First-principles data

crystal; symmetry; case; theory; remark; result
PdAu; Pm-3m, no. 221; -; rev-vdW-DF2; doubtful; DOS within ~0.2 eV of E_F 0.652 states/eV per atom
AgAl5; C2/m, no. 12; (100) face, 21.0 Å thick film; GGA-PBEsol; doubtful; DOS within ~0.2 eV of E_F 0.387 states/eV per atom
WSiC2; P6_3mc, no. 186; -; GGA-PBE; -; "DOS within ~0.2 eV of E_F 0.463 states/eV per atom; G_VRH 97.01 GPa; Young's modulus (Voigt–Reuss–Hill average) 253.9 GPa; c11 387.4 GPa; c12 136.3 GPa; c13 122.5 GPa"
IrPd3; P2_1/m, no. 11; (010) face, 3.9 Å thick film; GGA-PBEsol; -; DOS within ~0.2 eV of E_F 1.577 states/eV per atom
Mo3Sn; -; slab cut parallel to the (0001) plane, thickness ≈ 9 Å; DFT-LDA; -; DOS within ~0.2 eV of E_F 0.478 states/eV per atom
Ti2Mo5; C2/m, no. 12; (100) face, 9.8 Å thick film; GGA-PBEsol; -; DOS within ~0.2 eV of E_F 0.931 states/eV per atom
rock-salt LaSe; -; (001) face, 18.3 Å thick film; GGA-PBEsol; -; DOS within ~0.2 eV of E_F 0.637 states/eV per atom
W2MoGeSi5; Cm; (010) surface, 9.1 Å film; GGA-PBE; -; DOS within ~0.2 eV of E_F 0.521 states/eV per atom